Computed values

Cd4Te3Se in Pmm2, (010) surface by band alignment (HSE06, as a correction to r²SCAN+rVV10) -> lowest energy barrier for charge injection from rutile-phase TiO2 with the HSE06 hybrid functional -2.63 eV, hole barrier Φ_h from rutile TiO2 at the HSE06 level -2.63 eV, HSE06 conduction band offset at the most stable surface relative to rutile TiO2 0.72 eV
Ca4Nb6O19 in #197, (211) surface plane by band alignment (HSE06, as a correction to r²SCAN+rVV10) (remark: from the mean of two faces 0.3 eV apart; the crystal distorts in a learned potential) -> lowest energy barrier for charge injection from rutile-phase TiO2 with the HSE06 hybrid functional -0.53 eV, hole barrier Φ_h from rutile TiO2 at the HSE06 level -0.53 eV, HSE06 conduction band offset at the most stable surface relative to rutile TiO2 0.67 eV
La2O2(SO4) (lanthanum oxysulphate) in #15, (20-1) surface plane by band alignment (HSE06, as a correction to r²SCAN+rVV10) -> lowest energy barrier for charge injection from rutile-phase TiO2 with the HSE06 hybrid functional -1.12 eV, hole barrier Φ_h from rutile TiO2 at the HSE06 level -1.12 eV, HSE06 conduction band offset at the most stable surface relative to rutile TiO2 4.51 eV
fergusonite holmium orthoniobate, (010) surface plane by band alignment (HSE06, as a correction to r²SCAN+rVV10) (remark: 4f levels left out) -> lowest energy barrier for charge injection from rutile-phase TiO2 with the HSE06 hybrid functional 0.19 eV, hole barrier Φ_h from rutile TiO2 at the HSE06 level 0.19 eV, HSE06 conduction band offset at the most stable surface relative to rutile TiO2 1.64 eV
Cd2TeBr3 in #14, (10-2) surface plane by band alignment (HSE06, as a correction to r²SCAN+rVV10) -> lowest energy barrier for charge injection from rutile-phase TiO2 with the HSE06 hybrid functional -1.09 eV, hole barrier Φ_h from rutile TiO2 at the HSE06 level -1.09 eV, HSE06 conduction band offset at the most stable surface relative to rutile TiO2 0.74 eV